When monoclinic Ti₄CN (P2₁/c, monoclinic) is calculated with anisotropic Eliashberg theory in r²SCAN, the anisotropic Migdal–Eliashberg critical temperature Tc calculated with r²SCAN is 0.2 K.

We ran PBEsol on orthorhombic CaNbO₃(121) surface (Pnma, orthorhombic) and found that its work function Φ is 2.9 eV.